Calculated properties

crystal & method & remark & reaction enthalpy at 298 K [kJ/mol] \\
\hline
gas-phase reaction SbH2(NiPr2) → SbH3 + iPrN=CMe2 & CCSD(T)//PBE0-D3(BJ) & not checked against measurements & 43.1 \\